tetragonal Sc₅TlGa₂ (I4/mcm), (1 0 2) slab | DFT-r2SCAN | surface energy per unit area: 1.32 J/m^2
cubic MgRh₂Sb (Fm3̄m), (1 1 0) slab | DFT-r2SCAN | surface energy per unit area: 0.78 J/m^2
monoclinic Nb₃Rh₇ (C2/m) | DFT-r2SCAN | elongation of the equilibrium morphology: 1.02 | degree of flatness of the equilibrium particle shape: 1.04 | Wulff area ratio A_{hkl}/A_total for the dominant form: 24 % | ⟨γ⟩_Wulff: 2.507 J/m^2 | formation energy of a 5 nm nanoparticle: -0.249 eV atom⁻¹ | Wulff crystal sphericity: 0.95
monoclinic ZrTe₂S (P2₁/m), (1 0 1̄) slab | rev-vdW-DF2 (remark: perhaps lowered by a distortion) | surface energy per unit area: 0.25 J/m^2
LiTiO(AsO4) (Pnma) | r2SCAN+rVV10 | modulus of rigidity (G): 56 GPa | modulus of elasticity: 143 GPa
triclinic Mn₃FeS₆ (P1) | r2SCAN+rVV10 | ΔEf: -0.73 eV atom⁻¹
orthorhombic NbBe (Cmcm) | DFT-r2SCAN | net magnetization: 0.00 μB/atom
tetragonal LiMgBN₂ (I4̄m2) | DFT-HSE06 | computed energy gap: 3.82 eV
antiperovskite Ca3SnO (Pm-3m) | DFT-HSE06 | computed energy gap: 0.37 eV
Mg3Al2N4 (C2/c) | DFT-r2SCAN | ΔEf: -1.14 eV atom⁻¹
orthorhombic SrPb₂Cl₆ (Pnma) | DFT-HSE06 | computed direct gap Eg^dir: 5.11 eV | computed E_gap with SO coupling: 4.34 eV
WN2 (P6422) | DFT-HSE06 | computed energy gap: 1.61 eV